Calculated properties

| Formula | Case | Method | Remark | Result |
|---|---|---|---|---|
| Si–N bond cleavage in Si(NH2)2(OH)-N(SiH3)2 (silicon nitride cluster model) via acid hydrolysis with aqueous H3O⁺ | 3 further explicit waters, etchant at 1 mol/L, associative path | ωB97M-V/SMD//B3LYP-D4 | this method missed its lab check | electronic energy of INT3 (adduct) relative to the separated reactants -130.5 kJ mol⁻¹; electronic energy of the fourth transition state relative to the separated reactants (3 H transfers) -79.6 kJ/mol; IM4 adduct electronic energy relative to the sum of the isolated reactant energies -140.3 kJ mol⁻¹; relative electronic energy of the Si–N bond-breaking transition state TS5 (separated reactants as zero) -128.2 kJ mol⁻¹; electronic energy of the product complex relative to the isolated reactants -183.5 kJ mol⁻¹ |
| the aqueous cleavage of the Si-N bond of Si(NHSiH3)(NH2)2-NHSiH3 (a cluster model of silicon nitride) by HF | 3 further explicit waters, etchant at 1 mol/L, associative path | ωB97M-V/SMD//B3LYP-D4 | this method missed its lab check | electronic energy of INT3 (adduct) relative to the separated reactants -79.9 kJ mol⁻¹; relative electronic energy of TS4 (Si–N bond breaking, separated reactants set to zero) -68.3 kJ mol⁻¹; electronic energy of the product complex relative to the isolated reactants -144.9 kJ mol⁻¹ |
| neutral Si–O bond hydrolysis in Si(OH)F2–OSi(OH)3 (SiO2 cluster model) in water | 3 further explicit waters, in pure water, associative path | ωB97M-V/SMD//B3LYP-D4 | this method missed its lab check | electronic energy of INT3 (adduct) relative to the separated reactants -34.5 kJ mol⁻¹; relative electronic energy of TS4 (Si–O bond breaking, separated reactants set to zero) -27.3 kJ mol⁻¹; electronic energy of the product complex relative to the isolated reactants -40.2 kJ mol⁻¹ |
| the aqueous cleavage of the Si-N bond of Si(NH2)2F-N(SiH3)2 (a cluster model of silicon nitride) by acid hydrolysis with H3O⁺ | 3 further explicit waters, etchant at 1 mol/L, associative path | ωB97M-V/SMD//B3LYP-D4 | this method missed its lab check | electronic energy of INT3 (adduct) relative to the separated reactants -141.8 kJ mol⁻¹; electronic energy of the fourth transition state relative to the separated reactants (Si-O forms) -133.2 kJ/mol; IM4 adduct electronic energy relative to the sum of the isolated reactant energies -153.0 kJ mol⁻¹; electronic energy of the fifth transition state relative to the separated reactants (3 H transfers) -106.9 kJ/mol; electronic energy of the 5th intermediate (adduct) minus the sum of the electronic energies of the isolated reactants -162.5 kJ mol⁻¹; electronic energy of the sixth transition state relative to the separated reactants (Si-N breaks) -141.5 kJ/mol |